Calculated properties

HSE06 predicts that monoclinic HRbTe (space group P21/m, No. 11) has a calculated density of 3.308 g cm⁻³, a mean distance to the closest neighbouring atom of 2.205 Å, a cell length a of 5.033 Å, a unit-cell edge length b of 5.733 Å, a length of lattice vector c of 7.629 Å and a β (conventional cell) of 102.5 °.